Simulation summary

DFT (LDA) gives YTeH (space group P6_3/mmc, no. 194) a heat of formation of -1.27 eV per atom. MACE-MPA-0 (machine-learned potential) predicts that AlB2-type MnB2 (space group P6/mmm, no. 191) (+0.75% [1-100] uniaxial strain) has a highest phonon frequency at q = 0 for the cell used in the calculation of 863.8 cm-1, a strain energy of 0.569 meV/atom and a σ (uniaxial, tension positive) of 3.376 GPa.